Calculated properties

crystal & space group & system & theory & volume [Å3/atom] \\
\hline
WNi$_5$PtCu$_5$ & No. 8 & at 5 GPa & r2SCAN & 11.5 \\